Calculated properties

formula & space group & case & method & remark & smallest-magnitude principal value of the ¹⁷⁷Hf hyperfine tensor [MHz] & principal component of A(¹⁷⁷Hf) with the second-largest magnitude [MHz] & principal component of A(¹⁷⁷Hf) with the largest absolute value [MHz] \\
\hline
monoclinic hafnium dioxide & P2$_{1}$/c & substitutional Al impurity at the Hf site paired with an O vacancy, charge +2, spin 1/2, on the O site with 3 Hf at a mean 2.08 Å, about C1 symmetry, nucleus: Hf with 7 O at 2.03 to 2.26 Å, 4.32 Å from the atom with the most spin & HSE06 & the isotropic part lacks core polarization & 3.93 & 4.02 & 8.05 \\